orthorhombic La3Ni4As4 in Immm, #71; r2SCAN, with independent particles; imaginary refractive index k of the film at 193 nm: 2.21; n (film, λ = 193 nm): 1.87; film thickness required to reach an optical density of 3 at 193 nm: 48 nm
tetragonal Ga4GeSb2S in I-42m, #121; r2SCAN+rVV10; BTE-calculated LTC along the a axis at 300 K using r2SCAN: 8.91 W/(m K); b-axis κ_l at T = 300 K obtained by solving the BTE with the r²SCAN functional: 8.91 W/(m K); κ_L,c(300 K) from DFT (r2SCAN) + phonon BTE: 8.05 W/(m K); phonon mean free path at 50% cumulative lattice thermal conductivity at 300 K (BTE, r2SCAN): 114.7 nm; lattice contribution to the thermal conductivity at 300 K (directional average, single isotope per element, r2SCAN + BTE): 8.73 W/(m K); four-phonon scattering fraction for heat-carrying modes at 300 K from the Boltzmann transport equation with r2SCAN: 11.4 %
YCo4Ge6 in I-42m; r2SCAN; rigidity modulus: 67 GPa; Young's modulus of elasticity: 175 GPa
monoclinic MgSn2O5 in Cc, #9; r2SCAN; magnetization M: 0.00 μB per atom
orthorhombic FeB (iron monoboride) in Cmcm, #63; r2SCAN+DMFT at 600 K with a fixed double counting, paramagnetic, with an assumed rate for phonons; electrical resistivity at 600 K from dynamical mean-field theory: 97 μΩ·cm
orthorhombic Ga2GeO4 in Ama2, #40; r2SCAN; mean atomic volume: 14.7 Å³/atom
fct CoPt; r2SCAN, from the optical spectrum; intraband plasma energy ħω_p: 6.97 eV
tetragonal BaAg2GeS4(001) surface in I-42m, #121; r2SCAN (remark: may be polar); surface energy per unit area: 0.73 J/m2
ScTi4N5 in C2/m; r2SCAN; logarithmic moment ω_log of the Eliashberg spectral function at the r2SCAN level: 33.4 meV; intrinsic London penetration depth calculated with r²SCAN: 47 nm; r2SCAN superconducting coherence length in the clean limit: 79 nm; superconducting gap variation over the Fermi surface (r2SCAN): 51 %; λ⟨ω²⟩ (r2SCAN): 1057 meV²
orthorhombic HfSBr in Pmmn, #59; r2SCAN+rVV10; D_calc: 6.84 g/cc; E_hull (compound itself excluded from the hull): 23 meV/atom; atomisation energy per atom: 5.42 eV/atom; DOS at E_F: 0.33 per eV per atom
monoclinic SrHfGeO5 in C2/c, #15; HSE06; ΔH_f: -2.87 eV/atom
rhombohedral Zr4TiN5 in R-3m, #166; r2SCAN; magnetization M: 0.00 μB per atom
hexagonal CaZnOS (calcium zinc oxysulfide) in P63mc, #186; r2SCAN; D_calc: 3.70 g/cc; E_hull (compound itself excluded from the hull): 8 meV/atom; atomisation energy per atom: 4.42 eV/atom; vs measured: density 3.66 g/cm³ (hexagonal, calculated from lattice parameters)
double perovskite Cs2NaMoCl6 in Fm-3m, #225; HSE06; mean atomic volume: 29.2 Å³/atom
cubic LiCu2Ge in Fm-3m, #225; r2SCAN; spectral width of the transparent region above the lowest plasmon frequency: 0.09 eV; hyperbolic bandwidth: 0.00 eV; C* value in CIELAB colour space: 52; lightness in CIE L*a*b* colour space: 59; a* value: 49; CIE b*: -17
tetragonal Sc5SiSe4 in I4/m, #87; r2SCAN; minimum over directions of the phonon-limited resistivity ρ at 300 K (r2SCAN, with SOC correction if any): 20.81 μΩ·cm
ScFeCo2 in Fm-3m, (311) surface; r2SCAN; surface energy per unit area: 2.09 J/m2
monoclinic ZrSnO4 in P2/c, #13; r2SCAN; D_calc: 6.20 g/cc; E_hull (compound itself excluded from the hull): 40 meV/atom; atomisation energy per atom: 6.12 eV/atom
TaRhGa in P63/mmc; r2SCAN+rVV10; mean atomic volume: 14.9 Å³/atom
orthorhombic Ta2Pd3Se8 in Pbam, #55; r2SCAN+rVV10; rigidity modulus: 20 GPa; Young's modulus of elasticity: 51 GPa
orthorhombic CuFeGaO4 in Imma, #74; r2SCAN+U; D_calc: 5.75 g/cc; E_hull (compound itself excluded from the hull): 78 meV/atom
orthorhombic BaIrIn2(041) surface in Cmcm, #63; r2SCAN+rVV10; vacuum work function: 3.21 eV
Ca2Ni2In in C2/c; r2SCAN, from the Fermi surface; ⟨ω_p⟩: 2.77 eV
orthorhombic GaBr2 (gallium(II) bromide) in Pnna, #52; HSE06; ΔH_f: -0.87 eV/atom
rhombohedral Sc4TiN5 in R-3m, #166; r2SCAN; magnetization M: 0.00 μB per atom
rhombohedral Sn4As3 in R-3m, #166; r2SCAN+rVV10; charge-current spin polarization P_j (majority spin positive): 0.00 %; square root of the Fermi-surface average of v_F²: 9.39 10⁵ m/s; minimum plasma frequency over all directions: 3.86 eV; ρλ product: 19.0 10⁻¹⁶ Ω m²; resistivity–mean free path product along the most favorable axis: 16.1 10⁻¹⁶ Ω m²; (ρλ)_max (worst axis): 29.6 10⁻¹⁶ Ω m²
HgAl2S4 in Fd-3m; Boltzmann equation in r2SCAN+rVV10; off-diagonal share of the lattice thermal conductivity at 300 K from r2SCAN Boltzmann transport: 12.05 %; highest-to-lowest directional ratio of lattice thermal conductivity κ_l at 300 K obtained by solving the BTE with r2SCAN force constants: 1.00; smallest principal value of the lattice thermal conductivity tensor at 300 K from the Boltzmann transport equation with r²SCAN: 3.84 W/(m K); mean relative phonon linewidth at 300 K (BTE, r2SCAN): 2.25 %; direction-averaged lattice thermal conductivity κ_L at 300 K from dispersion-corrected r2SCAN: 3.84 W/(m K)
tetragonal BaLa2PdO5 in P4/mbm, #127; r2SCAN; ΔH_f: -2.91 eV/atom
tetragonal NbFe3Ni12 in P4/mmm, #123; r2SCAN; D_calc: 8.97 g/cc; E_hull (compound itself excluded from the hull): 23 meV/atom; atomisation energy per atom: 4.91 eV/atom; DOS at E_F: 0.56 per eV per atom
tetragonal Pd5Cd3(101) surface in I4/mmm, #139; r2SCAN+rVV10; vacuum work function: 4.43 eV
orthorhombic TlCaZrF7 in Cmcm, #63; HSE06; calculated band gap: 6.71 eV
tetragonal MnPt2 in I41/amd, #141; r2SCAN; incompressibility: 206 GPa